SnBi2Sb2 (01-12) (#166) | r2SCAN+rVV10 | E_vac − E_F: 4.21 eV
L10 MnIr (201) (#123) | r2SCAN meta-GGA | E_vac − E_F: 4.54 eV
Na4F (01-12) (#166) | r2SCAN meta-GGA | E_vac − E_F: 2.62 eV
DyZrB4 (11-24) (#191) | r2SCAN meta-GGA | E_vac − E_F: 3.39 eV
TiRu3O8 (P21/c), (111) surface | r2SCAN meta-GGA | E_vac − E_F: 5.65 eV
BaCu4Te2 (041) (#65) | DFT (PBEsol) | E_vac − E_F: 3.93 eV
HfZrCu (101) (#12) | r2SCAN meta-GGA | E_vac − E_F: 4.00 eV
YNbB4 (10-14) (#191) | r2SCAN meta-GGA | E_vac − E_F: 3.65 eV
BiSc2GeO2 (001) (#129) | DFT (PBEsol) | E_vac − E_F: 4.71 eV
ErNiZnSi2 (101) (#129), non-spin-polarized | r2SCAN meta-GGA | E_vac − E_F: 3.50 eV
PdCdAs (116) (#139) | r2SCAN meta-GGA | E_vac − E_F: 4.39 eV
Gd2Mn2Ni5Cu3 (010) (#63) | r2SCAN meta-GGA | E_vac − E_F: 3.83 eV